Simulation summary

Task: estimate the mBEEF result for Ge$_7$S$_5$SeTe (#160) (remark: doubtful: it includes the strain energy of another functional's geometry).
Answer: formation energy per atom -0.1 eV atom⁻¹

Q: What does r2SCAN meta-GGA give for CoPd$_7$ (#225)?
A: The lowest zone-centre optic mode frequency (negative when imaginary) is 79.13 1/cm.

Task: estimate the DFT (PBEsol) result for Zn$_5$S$_2$SeTe$_2$ (#8) (+1% equibiaxial strain in (001)).
Answer: ΔE vs. the undeformed cell 1.363 meV/atom and direction-averaged in-plane stress σ$_{ip}$ (positive for tension) 0.940 GPa

Task: estimate the PET-OMat-S+D3(BJ) (machine-learned potential) result for InGaSe3 (Cmc21).
Answer: mean atomic volume 26 Å³ per atom

Task: estimate the PET-OMat-S (machine-learned potential) result for TlCu$_3$S$_2$ (#12).
Answer: highest zone-center phonon frequency of the computed cell 317.0 1/cm

Task: estimate the AK13 result for BiSbV2O8 (P2).
Answer: electron effective mass 1.47 m0

Q: What does DFT (PBEsol) give for ZrCu$_2$Ge$_2$ (#139)?
A: The mean atomic volume is 15 Å³ per atom.

Q: What does r2SCAN meta-GGA give for Cu$_2$SiO$_3$ (#36) (remark: doubtful)?
A: The hole effective mass (harmonic mean over directions) is 1.405 m0, the VRH shear modulus G is 22.65 GPa, the polycrystalline Young's modulus (Hill) is 60.54 GPa, the ν (Hill average) is 0.336 and the aggregate compressional wave velocity V$_P$ is 4.593 km/s.

Task: estimate the PET-OMAD-S (machine-learned potential) result for Pd$_3$In (#221).
Answer: mean atomic volume 16 Å³ per atom

Q: What does HSE06 hybrid DFT give for TiV$_2$O$_4$ (#74)?
A: The mean atomic volume is 11 Å³ per atom.

Q: What does AM05+SOC give for ZrCdCu (#187)?
A: The electronic DOS in a window of about ±0.2 eV centered on the Fermi energy is 0.556 states/eV per atom and the Fermi-surface average of v$_F$ is 4.279 10⁵ m/s.

Q: What does WC give for Mg$_4$GeSe$_5$ (#87)?
A: The formation energy per atom is -1.1 eV atom⁻¹.

Q: What does DFT (PBEsol) give for In3Al3NP5 (P3m1) (+1% uniaxial strain along [1-100])?
A: The lowest zone-centre optic mode frequency (negative when imaginary) is 36.82 1/cm.

Q: What does DFT (PBEsol) give for RhZn2Al6 (P-62m)?
A: The elastic stiffness c44 is 26.70 GPa, the ν (Hill average) is 0.325, the aggregate compressional wave velocity V$_P$ is 5.524 km/s, the transverse sound velocity v$_t$ of the polycrystalline aggregate is 2.815 km/s and the elastic-constant Debye temperature T$_D$ is 378.2 K.

Task: estimate the r2SCAN meta-GGA result for V$_3$Ag (#223) (remark: doubtful).
Answer: VRH shear modulus G 74.61 GPa, polycrystalline Young's modulus (Hill) 195.7 GPa, elastic stiffness c11 319.4 GPa, elastic stiffness c12 99.90 GPa, elastic stiffness c44 57.36 GPa and ν (Hill average) 0.311

Task: estimate the DFT (PBEsol) result for BaCaIn2Al2Te8 (P422) (-1% biaxial strain in the (001) plane).
Answer: lowest zone-centre optic mode frequency (negative when imaginary) 38.48 1/cm